- a Ge dangling bond (backed by two Ge and one Si) near the interface of SiO2 on relaxed Si0.25Ge0.75(001), 0.5 Å into the Si0.25Ge0.75 from interface 2, total charge 0, reaction: Ge• + HCl → Ge-Cl + H: LC-ωPBE (remark: one path at one site in one model; the released atom ends up bonded, not free; an end point may not be fully relaxed; more than one step, with one saddle converged; the path dips below its start; the reactants have a lower arrangement; not checked against measurements) forward activation energy 0.70 eV
- SiO2 on Si0.5Ge0.5(001) coherently strained to Si, Si dangling bond (backed by two Si and one Ge, a centre of the Pb family) near the interface, 0.9 Å into the Si0.5Ge0.5 from interface 1, total charge 0, reaction: Si-H → bare Si + H in a nearby bond: r2SCAN (remark: one path at one site in one model; more than one step, with one saddle converged; the same calculation in HSE06 missed its lab check) forward activation energy 2.48 eV
- single oxygen vacancy near the interface between (100)-oriented orthorhombic Hf0.5Zr0.5O2 and the amorphous SiO2 beneath it, 5.0 Å into the amorphous SiO2 from interface 1, total charge 0, reaction: Si-Si + HF → Si-F + H-Si: HISS (remark: one path at one site in one model; may include a change elsewhere in the stack; not checked against measurements) forward activation energy 1.53 eV, reverse activation energy 3.21 eV, reaction energy ΔEr (EFS − EIS) -1.68 eV
- dangling bond on Si bonded to two C and one O, near the interface between SiO2 and the underlying 3C-SiC(001), 0.8 Å into the 3C-SiC from interface 2, total charge 0, reaction: Si• + H2 → Si-H + H: LC-ωPBE (remark: one path at one site in one model; the same calculation in HSE06 missed its lab check) forward activation energy 1.26 eV, reverse activation energy 0.21 eV, reaction energy ΔEr (EFS − EIS) 1.04 eV
- vacant O site near the boundary between Al2O3 and Al0.25Ga0.75N(0001), 1.1 Å into the amorphous Al2O3 from interface 1, the Ga face, (0001), of Al0.25Ga0.75N against Al2O3, total charge 0, reaction: the O vacancy + H2 → 2 H on its cations: HISS (remark: one path at one site in one model; not checked against measurements) forward activation energy 0.17 eV, reverse activation energy 2.39 eV, reaction energy ΔEr (EFS − EIS) -2.22 eV
- an As dangling bond (backed by two Ga and one Al) near the interface of Al2O3 on As-terminated GaAs(001), 1.0 Å into the GaAs from interface 2, the lower As-terminated (001) face of GaAs against Al2O3, total charge 0, reaction: As-H → bare As + H on a nearby anion: HISS (remark: one path at one site in one model; not checked against measurements) forward activation energy 2.05 eV, reverse activation energy 0.67 eV, reaction energy ΔEr (EFS − EIS) 1.38 eV
- Si dangling bond with mixed back-bonding (two O, one Si) near SiO2-covered Si(111), 1.4 Å into the amorphous SiO2 from interface 1, total charge 0, reaction: Si-H + H2O → Si-OH + H2: HISS (remark: one path at one site in one model; not checked against measurements) forward activation energy 1.77 eV, reverse activation energy 2.29 eV, reaction energy ΔEr (EFS − EIS) -0.53 eV
- oxygen monovacancy in the near-interface region of HfO2/SiO2 on (001) Si0.75Ge0.25 under Si-matched in-plane strain, 0.3 Å into the Si0.75Ge0.25 from interface 1, the upper (001) face of Si0.75Ge0.25 against SiO2, total charge 0, reaction: Si-Si + H2 → Si-H + H-Si: RPBE (remark: one path at one site in one model; not checked against measurements) forward activation energy 2.43 eV, reverse activation energy 1.47 eV, reaction energy ΔEr (EFS − EIS) 0.96 eV
- Si DB (SiO2≡Si•) near the SiO2/strained Si0.75Ge0.25(110) interface (Si0.75Ge0.25 lattice-matched to Si), 1.4 Å into the amorphous SiO2 from interface 1, total charge 0, reaction: Si• + H2S → Si-SH + H: r²SCAN+rVV10 (remark: one path at one site in one model; the bonds that change differ from those named; the released atom ends up bonded, not free; may include a change elsewhere in the stack; not checked against measurements) forward activation energy 0.20 eV, reverse activation energy 1.53 eV, reaction energy ΔEr (EFS − EIS) -1.33 eV
- Si DB with Si_2O backbonding near the HfSiO4/Si(001) interface, 0.7 Å into the Si from interface 1, the upper (001) face of Si against HfSiO4, total charge 0, reaction: Si• + H2O → Si-OH + H: RPBE (remark: one path at one site in one model; the start was held apart, and is no minimum; the released atom ends up bonded, not free; more than one step, with one saddle converged; the path dips below its start; not checked against measurements) forward activation energy 0.34 eV
- oxygen vacancy (V_O) in the vicinity of the HfO2/Ge(001) interface, 0.4 Å into the amorphous HfO2 from interface 1, the upper (001) face of Ge against HfO2, total charge +2, reaction: H in the O vacancy + H on a nearby anion → the vacancy + H2: HISS (remark: one path at one site in one model; not checked against measurements) forward activation energy 1.74 eV
- a Ge dangling bond (backed by three Ge) near the interface of GeO2 on Ge(001), 1.5 Å into the Ge from interface 2, total charge 0, reaction: Ge-H + H′2 → Ge-H′ + HH′: HISS (remark: one path at one site in one model; more than one step, with one saddle converged; not checked against measurements) forward activation energy 2.20 eV, reverse activation energy 2.20 eV